Calculated properties

RuTiTe in F4̄3m, arsenic dopant on a tellurium site (As_Te), 1 in every 8 substituted / PET-OMat-S (machine-learned potential) / substitution energy E_sub: 0.08 eV